| formula | case | functional | remark | quadrupole coupling C_Q of ²H [MHz] | field-gradient asymmetry η |
|---|---|---|---|---|---|
| low-density non-crystalline InGaZnO<sub>4</sub> (mass density 4.75 g/cm³) | H atom (neighbours Ga at 1.60 Å (which has 3 O), In at 2.23 Å (4 O); nearest O at 2.79 and 2.89 Å) at an O vacancy holding one H (charge -1; as H on metal; the missing O was bonded to 2 In and 1 Ga; nearest metals Ga at 1.8 Å, In at 2.2 Å, Zn at 2.7 Å, Ga at 3.0 Å and In at 3.2 Å) | r²SCAN | such values missed their lab check, which had only other elements; a learned potential made the glass; it may ionize in a larger cell; metals trap two of the electrons, and in HSE06 such forms are almost never as stable as charge +1 | 0.076 | 0.10 |
| amorphous multicomponent oxide with In, Ga and Zn cations in a mole ratio of 1:3:2 | H atom (of a hydroxyl; nearest O at 0.985 and 2.14 Å; its O has Ga at 2.01 Å (which has 5 O), Zn at 2.14 Å (4 O), In at 2.33 Å (6 O)) at interstitial H (charge +1; as a hydroxyl; nearest metals Ga at 2.5 Å, Zn at 2.7 Å, In at 2.8 Å, Ga at 3.4 Å and Ga at 3.4 Å) | HSE06 on r²SCAN geometries | such values missed their lab check, which had only other elements; a learned potential made the glass | 0.243 | 0.03 |